Calculated properties

Sr₂BiCoO₆ (I4/m) by r2SCAN+U shifted to the HSE06 gap => index of refraction at 589 nm for light polarized perpendicular to the c-axis 2.49, index of refraction for c-polarized light (589 nm) 2.72
K₂YbMoO₄(PO₄) (Ibca) by r2SCAN shifted to the HSE06 gap => refractive index na at 589 nm 1.64, refractive index n along [010] at λ = 589 nm 1.68, index of refraction for c-polarized light (589 nm) 1.65
C8H9NO4S (P-1) by r2SCAN+rVV10 shifted to the HSE06 gap => refractive index at 589 nm at 39° to the c axis 1.51, principal refractive index at 589 nm (42° from a) 1.88, refractive index n at 15° from [010] (λ = 589 nm) 1.92
Li₄RaP₂ (R-3m) by r2SCAN shifted to the HSE06 gap => index of refraction at 589 nm for light polarized perpendicular to the c-axis 3.14, index of refraction for c-polarized light (589 nm) 3.68